First-principles data

crystal & functional & remark & result \\
\hline
amorphous Zr67Al33 oxynitride with 49% N & r²SCAN+rVV10 & a learned potential made the glass & harmonic heat capacity (100 K) 0.173 J/(g K); harmonic heat capacity (150 K) 0.279 J/(g K); harmonic heat capacity (200 K) 0.365 J/(g K); harmonic heat capacity (250 K) 0.432 J/(g K); harmonic heat capacity (300 K) 0.482 J/(g K); harmonic heat capacity (400 K) 0.547 J/(g K) \\
amorphous Se-As-Ge (34 at.% As and 15 at.% Ge, balance Se) & r²SCAN+rVV10 & a learned potential made the glass & harmonic heat capacity (500 K) 0.319 J/(g K); harmonic heat capacity (600 K) 0.321 J/(g K) \\
amorphous indium germanium oxide (In$_{0.7}$Ge$_{0.3}$O$_{1.65}$) & r²SCAN+rVV10 & a learned potential made the glass & harmonic heat capacity (500 K) 0.460 J/(g K); harmonic heat capacity (600 K) 0.475 J/(g K) \\
amorphous HZO (Zr:Hf = 89:11) & r²SCAN+rVV10 & a learned potential made the glass & harmonic heat capacity (500 K) 0.505 J/(g K); harmonic heat capacity (600 K) 0.521 J/(g K) \\
amorphous SiAlLaON (20.7 at.% Si, 13.8 at.% Al, 6.1 at.% La, 36.3 at.% O and 23.2 at.% N) & r²SCAN+rVV10 & a learned potential made the glass & harmonic heat capacity (500 K) 0.750 J/(g K); harmonic heat capacity (600 K) 0.794 J/(g K) \\
amorphous Si$_{0.152}$C$_{0.674}$N$_{0.174}$:H (8 at.% H, density 2.370 g/cm³) & r²SCAN+rVV10 & a learned potential made the glass & harmonic heat capacity (500 K) 1.19 J/(g K); harmonic heat capacity (600 K) 1.31 J/(g K) \\
amorphous Ta61Ti26La13 oxide & r²SCAN+rVV10 & a learned potential made the glass & harmonic heat capacity (100 K) 0.146 J/(g K); harmonic heat capacity (150 K) 0.215 J/(g K); harmonic heat capacity (200 K) 0.269 J/(g K); harmonic heat capacity (250 K) 0.309 J/(g K); harmonic heat capacity (300 K) 0.340 J/(g K); harmonic heat capacity (400 K) 0.380 J/(g K) \\
amorphous Ti-doped HfO$_2$ (15 cation % Ti) & r²SCAN+rVV10 & a learned potential made the glass & harmonic heat capacity (100 K) 0.121 J/(g K); harmonic heat capacity (150 K) 0.183 J/(g K); harmonic heat capacity (200 K) 0.231 J/(g K); harmonic heat capacity (250 K) 0.268 J/(g K); harmonic heat capacity (300 K) 0.295 J/(g K); harmonic heat capacity (400 K) 0.330 J/(g K) \\
amorphous tin zinc hafnium oxide (Sn$_{0.61}$Zn$_{0.2}$Hf$_{0.19}$O$_{1.8}$) & r²SCAN+rVV10 & a learned potential made the glass & harmonic heat capacity (500 K) 0.422 J/(g K); harmonic heat capacity (600 K) 0.436 J/(g K) \\
amorphous S-Ga-Ge-Se (20 at.% Ga, 18 at.% Ge and 12 at.% Se, balance S) & r²SCAN+rVV10 & a learned potential made the glass & harmonic heat capacity (500 K) 0.456 J/(g K); harmonic heat capacity (600 K) 0.462 J/(g K) \\
Co-Ta-B-Fe glass (12 at.% Ta, 11 at.% B and 5 at.% Fe, balance Co) & r²SCAN & a learned potential made the glass & harmonic heat capacity (100 K) 0.188 J/(g K); harmonic heat capacity (150 K) 0.254 J/(g K); harmonic heat capacity (200 K) 0.291 J/(g K); harmonic heat capacity (250 K) 0.313 J/(g K); harmonic heat capacity (300 K) 0.327 J/(g K); harmonic heat capacity (400 K) 0.342 J/(g K) \\
amorphous Ta-Te-O (cation ratio Ta:Te = 87:13) & r²SCAN+rVV10 & a learned potential made the glass & harmonic heat capacity (100 K) 0.133 J/(g K); harmonic heat capacity (150 K) 0.192 J/(g K); harmonic heat capacity (200 K) 0.238 J/(g K); harmonic heat capacity (250 K) 0.273 J/(g K); harmonic heat capacity (300 K) 0.299 J/(g K); harmonic heat capacity (400 K) 0.334 J/(g K) \\
amorphous Si58H42 at 1.839 g/cm³ & r²SCAN+rVV10 & a learned potential made the glass & harmonic heat capacity (500 K) 1.13 J/(g K); harmonic heat capacity (600 K) 1.19 J/(g K) \\
amorphous silicon aluminum calcium oxide (Si$_{0.63}$Al$_{0.32}$Ca$_{0.05}$O$_{1.79}$) & r²SCAN+rVV10 & a learned potential made the glass & harmonic heat capacity (100 K) 0.267 J/(g K); harmonic heat capacity (150 K) 0.421 J/(g K); harmonic heat capacity (200 K) 0.551 J/(g K); harmonic heat capacity (250 K) 0.659 J/(g K); harmonic heat capacity (300 K) 0.749 J/(g K); harmonic heat capacity (400 K) 0.884 J/(g K) \\
amorphous hafnium aluminum oxide (Hf$_{0.63}$Al$_{0.37}$O$_{1.815}$) & r²SCAN+rVV10 & a learned potential made the glass & harmonic heat capacity (500 K) 0.405 J/(g K); harmonic heat capacity (600 K) 0.421 J/(g K) \\
amorphous SiN$_{1.083}$ (density 2.686 g/cm³) & r²SCAN+rVV10 & a learned potential made the glass & harmonic heat capacity (500 K) 0.958 J/(g K); harmonic heat capacity (600 K) 1.02 J/(g K) \\
amorphous B-C-N (31 at.% C and 8 at.% N, balance B, density 1.539 g/cm³) & r²SCAN+rVV10 & a learned potential made the glass & harmonic heat capacity (100 K) 0.239 J/(g K); harmonic heat capacity (150 K) 0.451 J/(g K); harmonic heat capacity (200 K) 0.671 J/(g K); harmonic heat capacity (250 K) 0.877 J/(g K); harmonic heat capacity (300 K) 1.06 J/(g K); harmonic heat capacity (400 K) 1.35 J/(g K) \\
amorphous Si64C36 at 2.618 g/cm³ & r²SCAN+rVV10 & a learned potential made the glass & harmonic heat capacity (500 K) 0.947 J/(g K); harmonic heat capacity (600 K) 0.993 J/(g K) \\
amorphous Ge-Se-Si (39 at.% Se and 11 at.% Si, balance Ge) & r²SCAN+rVV10 & a learned potential made the glass & harmonic heat capacity (100 K) 0.224 J/(g K); harmonic heat capacity (150 K) 0.277 J/(g K); harmonic heat capacity (200 K) 0.304 J/(g K); harmonic heat capacity (250 K) 0.320 J/(g K); harmonic heat capacity (300 K) 0.330 J/(g K); harmonic heat capacity (400 K) 0.340 J/(g K) \\
amorphous silicon phosphorus aluminum oxide (Si$_{0.68}$P$_{0.17}$Al$_{0.15}$O$_{2.01}$) & r²SCAN+rVV10 & a learned potential made the glass; the cells have voids & harmonic heat capacity (100 K) 0.263 J/(g K); harmonic heat capacity (150 K) 0.414 J/(g K); harmonic heat capacity (200 K) 0.540 J/(g K); harmonic heat capacity (250 K) 0.647 J/(g K); harmonic heat capacity (300 K) 0.736 J/(g K); harmonic heat capacity (400 K) 0.874 J/(g K) \\
amorphous aluminum tantalum titanium oxide (Al$_{0.39}$Ta$_{0.36}$Ti$_{0.25}$O$_{1.985}$) & r²SCAN+rVV10 & a learned potential made the glass & harmonic heat capacity (500 K) 0.536 J/(g K); harmonic heat capacity (600 K) 0.560 J/(g K) \\
amorphous aluminum hafnium lanthanum oxide (Al$_{0.68}$Hf$_{0.27}$La$_{0.05}$O$_{1.635}$) & r²SCAN+rVV10 & a learned potential made the glass & harmonic heat capacity (100 K) 0.155 J/(g K); harmonic heat capacity (150 K) 0.252 J/(g K); harmonic heat capacity (200 K) 0.335 J/(g K); harmonic heat capacity (250 K) 0.401 J/(g K); harmonic heat capacity (300 K) 0.453 J/(g K); harmonic heat capacity (400 K) 0.522 J/(g K) \\
amorphous Ge-As-Te-S (27 at.% As, 26 at.% Te and 19 at.% S, balance Ge) & r²SCAN+rVV10 & a learned potential made the glass & harmonic heat capacity (500 K) 0.305 J/(g K); harmonic heat capacity (600 K) 0.307 J/(g K) \\
Fe-B-C glass (28 at.% B and 7 at.% C, balance Fe) & r²SCAN & a learned potential made the glass & harmonic heat capacity (500 K) 0.569 J/(g K); harmonic heat capacity (600 K) 0.584 J/(g K) \\
amorphous Zr75Al13Si12 oxide & r²SCAN+rVV10 & a learned potential made the glass & harmonic heat capacity (100 K) 0.183 J/(g K); harmonic heat capacity (150 K) 0.293 J/(g K); harmonic heat capacity (200 K) 0.382 J/(g K); harmonic heat capacity (250 K) 0.448 J/(g K); harmonic heat capacity (300 K) 0.498 J/(g K); harmonic heat capacity (400 K) 0.563 J/(g K) \\
amorphous Al60B40 oxide & r²SCAN+rVV10 & a learned potential made the glass & harmonic heat capacity (100 K) 0.255 J/(g K); harmonic heat capacity (150 K) 0.427 J/(g K); harmonic heat capacity (200 K) 0.581 J/(g K); harmonic heat capacity (250 K) 0.711 J/(g K); harmonic heat capacity (300 K) 0.820 J/(g K); harmonic heat capacity (400 K) 0.981 J/(g K) \\
amorphous Se-Ge-Te (11 at.% Ge and 8 at.% Te, balance Se) & r²SCAN+rVV10 & a learned potential made the glass & harmonic heat capacity (100 K) 0.218 J/(g K); harmonic heat capacity (150 K) 0.255 J/(g K); harmonic heat capacity (200 K) 0.274 J/(g K); harmonic heat capacity (250 K) 0.284 J/(g K); harmonic heat capacity (300 K) 0.289 J/(g K); harmonic heat capacity (400 K) 0.295 J/(g K) \\
amorphous SiC$_{1.515}$N$_{0.515}$ (density 2.460 g/cm³) & r²SCAN+rVV10 & a learned potential made the glass & harmonic heat capacity (500 K) 1.07 J/(g K); harmonic heat capacity (600 K) 1.15 J/(g K) \\
amorphous aluminum titanium barium oxide (Al$_{0.68}$Ti$_{0.19}$Ba$_{0.13}$O$_{1.53}$) & r²SCAN+rVV10 & a learned potential made the glass & harmonic heat capacity (500 K) 0.770 J/(g K); harmonic heat capacity (600 K) 0.806 J/(g K) \\
amorphous tin indium tungsten zinc oxide (Sn$_{0.68}$In$_{0.18}$W$_{0.08}$Zn$_{0.06}$O$_{1.93}$) & r²SCAN+rVV10 & a learned potential made the glass & harmonic heat capacity (100 K) 0.157 J/(g K); harmonic heat capacity (150 K) 0.232 J/(g K); harmonic heat capacity (200 K) 0.290 J/(g K); harmonic heat capacity (250 K) 0.334 J/(g K); harmonic heat capacity (300 K) 0.366 J/(g K); harmonic heat capacity (400 K) 0.408 J/(g K) \\
W-Ir-Au glass (40 at.% Ir and 5 at.% Au, balance W) & r²SCAN & a learned potential made the glass & harmonic heat capacity (100 K) 0.0977 J/(g K); harmonic heat capacity (150 K) 0.115 J/(g K); harmonic heat capacity (200 K) 0.122 J/(g K); harmonic heat capacity (250 K) 0.126 J/(g K); harmonic heat capacity (300 K) 0.128 J/(g K); harmonic heat capacity (400 K) 0.130 J/(g K) \\
amorphous Zr93Hf7 oxide & r²SCAN+rVV10 & a learned potential made the glass & harmonic heat capacity (100 K) 0.167 J/(g K); harmonic heat capacity (150 K) 0.265 J/(g K); harmonic heat capacity (200 K) 0.342 J/(g K); harmonic heat capacity (250 K) 0.398 J/(g K); harmonic heat capacity (300 K) 0.439 J/(g K); harmonic heat capacity (400 K) 0.490 J/(g K) \\